Simulation summary

Calculations on a (100)-oriented surface of CaO (calcium oxide) with r2SCAN+rVV10 yield a semilocal electron affinity χ = E_vac − E_C of 0.26 eV and a semilocal ionization energy of 4.42 eV. Experimentally, CaO (Fm-3m) has an electron affinity of 1 eV.
Calculations on a (100)-oriented surface of BaPo (barium polonide) in Fm-3m, no. 225 with r2SCAN meta-GGA yield a semilocal electron affinity χ = E_vac − E_C of 2.57 eV.
With r2SCAN+rVV10, we obtain for the (102) CdZnSn2As4 surface in I-4, no. 82 a semilocal electron affinity χ = E_vac − E_C of 4.73 eV and a semilocal ionization energy of 5.02 eV.
Calculations on the (12-32) Ga3AlO6 surface in R-3, no. 148 with r2SCAN+rVV10 yield a semilocal electron affinity χ = E_vac − E_C of 3.48 eV and a semilocal ionization energy of 7.24 eV.
With r2SCAN+rVV10, we obtain for the (011) pseudobrookite-type aluminum titanate surface a semilocal electron affinity χ = E_vac − E_C of 3.64 eV and a semilocal ionization energy of 7.10 eV.
Calculations on the (010) Ba5In4Te4S7 surface in Imm2, no. 44 with r2SCAN+rVV10 yield a semilocal electron affinity χ = E_vac − E_C of 3.81 eV and a semilocal ionization energy of 5.47 eV.
With r2SCAN+rVV10, we obtain for the (100) rock-salt lead sulfide surface a semilocal electron affinity χ = E_vac − E_C of 3.69 eV and a semilocal ionization energy of 4.27 eV. Experiment gives PbS (Fm-3m) an electron affinity of 4.6 eV (300 K) and an ionisation energy of 5 eV (photoemission threshold).
With r2SCAN meta-GGA, we obtain for the (201) La2Al4O9 surface in Pbam, no. 55 (remark: the crystal distorts in a learned potential) a semilocal electron affinity χ = E_vac − E_C of 1.92 eV and a semilocal ionization energy of 6.28 eV.